First-principles data

Task: estimate the HSE06 hybrid DFT result for a defect pair of interstitial F and interstitial F (F<sub>i</sub>–F<sub>i</sub>) in ZnGaInO<sub>4</sub> (No. 10) (Ga and Zn ordered in rows, charge -1, spin 1/2, about Cs symmetry) (remark: this charge is never the stable one).
Answer: total spin population on the F atoms 0.00 electrons, total spin population on the Ga atoms -0.01 electrons, total spin population on the In atoms 0.00 electrons, total spin population on the O atoms 1.00 electrons and total spin population on the Zn atoms 0.01 electrons

Q: What does PBEsol ΔSCF on r2SCAN+rVV10 geometries give for a Si atom (bonded to O and 3 C) of intact adsorbed SiMe3(OMe) on bare, unpassivated NiSi(010) (space group No. 62, Pnma setting, b shortest) (coverage 0.89 per nm²) (remark: its lab check passed, but had no case like this; the thin slab distorts; the surface is metastable, as it has a lower form; the hole is probably overscreened in this small cell)?
A: The Fermi-referenced Si 2p3/2 XPS binding energy calibrated to a single measured peak is 102.03 eV and the Si 2p3/2 binding energy shift relative to the substrate peak is 2.26 eV.

Q: What does r2SCAN meta-GGA give for interstitial Mo (Mo<sub>i</sub>) in alpha-Al<sub>2</sub>O<sub>3</sub> (in its lowest form at each charge) (remark: the supercell may bias an open shell's anisotropy; not checked against measurements)?
A: The lowest principal value of the force dipole tensor at defect charge q = +1, Fermi level at the top of the valence band (positive when it dilates the crystal) is 24.7 eV, the elastic dipole P<sub>mid</sub> (intermediate eigenvalue, positive for outward expansion of the crystal), charge +1, E<sub>F</sub> = VBM is 27.3 eV and the most positive principal value of the elastic dipole tensor for charge state +1, Fermi level pinned at the VBM (positive for an expansive defect) is 36.6 eV.

Task: estimate the PBE0-D3(BJ) on r2SCAN+rVV10 geometries result for the reaction Si-O + HCl → Si-Cl + H-O of one molecule with one Si-O bond in H-free a-SiO_xC_y with 9 at.% C (cell composition Si<sub>42</sub>C<sub>10</sub>O<sub>64</sub>) (at one 1.66 Å bond picked as typical, with the attacked Si bonded to 3 O and 1 C, and the leaving O to 2 Si at an angle of 129° to the bond) (remark: the glass is a bond-switching model).
Answer: calculated Γ-point band gap of the cell before the molecule is introduced 7.16 eV, calculated Γ-point band gap of the supercell in the pre-reaction complex 7.19 eV, calculated Γ-point band gap of the cell at the transition state 6.77 eV and calculated zone-centre energy gap of the cell at the product geometry 7.19 eV

Q: What does rev-vdW-DF2 give for the step in which adsorbed WO<sub>2</sub>Cl<sub>2</sub> and adsorbed B react to give adsorbed WO<sub>2</sub>Cl and adsorbed BCl on W(110) (remark: this method puts whole depositions too far uphill; a pose with a barely broken bond is lower)?
A: The energy of reaction with all species adsorbed separately is -0.11 eV.

Task: estimate the vdW-DF2 result for RuO4 adsorbed on bare RuO2(110) (coverage 0.85 per nm², intact).
Answer: shortest adsorbate–surface O–Ru distance 2.01 Å

Q: What does DD-PBE0 on HSE06 geometries give for a monovacancy (VSi) in Si (charge -1, spin 1/2, about C2v symmetry, nucleus: Si with 4 Si at 2.36 to 2.38 Å, 4.05 Å from the atom with the most spin, mean of 2 alike) (remark: not the lowest state that a search found; the ground state is unsure)?
A: The integrated spin magnetization in the atom's Voronoi volume is 0.031 electrons.

Task: estimate the ωB97M-V//ωB97X-D3(BJ) result for gaseous ClF4 (name: chlorine tetrafluoride) (remark: not checked against measurements).
Answer: IP_vert 12.65 eV, adiabatic ionization energy 10.97 eV, vertical first electron affinity 3.84 eV, AEA 5.29 eV and VDE (anion) 6.21 eV

Q: What does PBEsol on HSE06 geometries give for an Au dopant on a Si site (AuSi) in low quartz (SiO<sub>2</sub>) (charge 0, spin 1/2, about C1 symmetry, nucleus: O with 1 Si at 1.61 Å and 1 Au at 1.92 Å, part of the defect, 2.64 Å from the atom with the most spin)?
A: The isotropic ¹⁷O HFCC is -2.28 MHz, the axial component of the ¹⁷O hyperfine tensor, (A∥ − A<sub>iso</sub>)/2 is -5.55 MHz, the electric quadrupole interaction constant eQV_zz/h of O-17 is -7.83 MHz and the integrated spin magnetization in the atom's Voronoi volume is 0.035 electrons.

Q: What does LAK give for Ru<sub>3</sub>Y<sub>2</sub>Ge<sub>5</sub> (No. 72) (r2SCAN structure, axes c < a < b)?
A: The product of bulk resistivity and electron mean free path for current along a, with constant mean free path is 88.1 ×10⁻¹⁶ Ω m², the ρλ along the b axis at constant λ is 245 ×10⁻¹⁶ Ω m², the product of bulk resistivity and electron mean free path for current along c, with constant mean free path is 51.4 ×10⁻¹⁶ Ω m² and the resistivity-mean free path product ρλ in the constant-λ approximation (from the orientationally averaged conductivity) is 86.1 ×10⁻¹⁶ Ω m².

Task: estimate the B3LYP-D4/C-PCM result for the intermediate that forms as the HF<sub>2</sub>⁻ ion splits the Si–N bond of an aqueous Si(NH<sub>2</sub>)<sub>3</sub>-NHCH<sub>3</sub> cluster used to model SiCN (3 further explicit waters, etchant at 1 mol/L, associative path; at this point: adduct).
Answer: interatomic distance r(Si-N) for the bond to the departing group 2.029 Å, length of the new Si-F bond 1.728 Å and angle between the newly bound group and the leaving group at the reaction center 177 degrees

Q: What does harmonic transition-state theory on optB88-vdW//rev-vdW-DF2 give for SiCl<sub>3</sub>* → SiCl<sub>2</sub>* + Cl* on the Si-terminated C54-TiSi<sub>2</sub>(111) surface (remark: the same calculation in rev-vdW-DF2 missed its lab check on barriers)?
A: The log10(k<sub>f</sub>/s⁻¹) at 200 °C is 10.6, the log10(k<sub>f</sub>/s⁻¹) at 300 °C is 10.9, the log10(k<sub>f</sub>/s⁻¹) at 400 °C is 11.2 and the lg(k<sub>rev</sub>/s⁻¹) at 300 °C, site-normalised, unit coverages is 11.8.

Q: What does r2SCAN meta-GGA give for C at the Σ3 (111)[1-10] STGB in bcc Mo (interstitial, 2.91 solute atoms per nm²)?
A: The shortest carbon-molybdenum distance is 2.12 Å, the Bader charge of the C solute is -1.52 e and the grain boundary expansion relative to the clean boundary, measured along the boundary normal is 0.11 Å.

Q: What does DFT-LDA give for a perovskite cell of 8 BaTiO<sub>3</sub> units with 2 of its barium atoms replaced by calcium (one quasi-random cell, stress-free, space group P4mm, pseudocubic axes a ≤ b ≤ c) (remark: not checked against measurements; the perovskite cell's tilts and polarity may come from its cation order; includes local shifts around the defects)?
A: The average polar displacement of Ti along a is 0.000 Å, the polar displacement parallel to b averaged over titanium sites is 0.000 Å and the average c-axis polar displacement of titanium atoms is 0.152 Å.

Q: What does PBEsol on r2SCAN+rVV10 geometries give for N-for-O substitution at the (010)-plane 180° ferroelectric domain wall in o-phase (Pca2_1) Hf<sub>0.5</sub>Zr<sub>0.5</sub>O<sub>2</sub> (with the tetragonal pattern kept and the polar layers in register, cations ordered in planes that alternate along c, at -2% biaxial strain across the polar axis, charge -1, defect at (0.25, 0.75, 0.25) of the non-polar parent's cell, 3-fold O site, one defect per 53 Å² of wall) (remark: not checked against measurements; the periodic cell distorts the wall's potential step; a lower state, in which the wall leaves or distant rows reverse, isn't counted; uncorrected for its images' field, which can attract the wall)?
A: The E<sub>b</sub> to the domain wall (positive if attractive) is 0.434 eV.

Q: What does DFT-LDA give for wurtzite-structure Al<sub>0.67</sub>Sc<sub>0.33</sub>N with 8.33% of its cation sites occupied by In (stress-free, one quasi-random Al28Sc16In4N48 cell, single domain) (remark: not checked against measurements)?
A: The piezoelectric stress constant e33 is 2.61 C/m2, the piezoelectric stress constant e31 is -0.76 C/m2, the piezoelectric stress constant e15 is -0.29 C/m2 and the clamped-film piezoelectric coefficient e<sub>31</sub>,f is -2.59 C/m2.